cubic spinel CuCr₂O₄, neutral chromium-on-copper antisite, supercell of 28 atoms
functional: DFT-PBEsol
density of states N(E) averaged over approximately E_F ± 0.4 eV: 0.486 states/eV per atom
spin polarisation in the vicinity of the Fermi level: 96.36 %
net spin magnetisation per cell: 25 Bohr magnetons
largest local spin magnetic moment μ_spin: 2.556 Bohr magnetons

FePd₆In (P4/mmm), substitutional thallium impurity at the indium site, substitution level 1/4
functional: WC
density of states N(E) averaged over approximately E_F ± 0.4 eV: 0.756 states/eV per atom
spin polarisation in the vicinity of the Fermi level: -13.34 %
net spin magnetisation per cell: 16.89 Bohr magnetons
largest local spin magnetic moment μ_spin: 3.258 Bohr magnetons

TaMo₂CrN₂ (P4mm)
functional: DFT (r2SCAN)
remark: doubtful
density of states N(E) averaged over approximately E_F ± 0.4 eV: 0.372 states/eV per atom
spin polarisation in the vicinity of the Fermi level: 17.17 %
largest local spin magnetic moment μ_spin: 2.478 Bohr magnetons

TaPtSi (P2₁/m)
functional: hybrid DFT (HSE06)
density of states N(E) averaged over approximately E_F ± 0.4 eV: 0.242 states/eV per atom
modulus of rigidity (Hill average): 98.19 GPa
modulus of elasticity (Hill average): 255.7 GPa
isotropic Poisson ratio (VRH): 0.302
longitudinal sound velocity v_l (polycrystalline): 4.870 km s⁻¹
v_t (polycrystal): 2.593 km s⁻¹